{"formula": "tetragonal Ca2 Mg1 Pd4 Sb3", "sg": "P-4m2", "case": "neutral Ca_Sb (5-fold site), 30-atom cell", "xc": "HSE06", "electronic density of states near the Fermi level (within about 0.4 eV) [states/eV per atom]": 0.314}